O6ScSr2W (R-3)
functional: HSE06
computed band-gap energy: 0.82 eV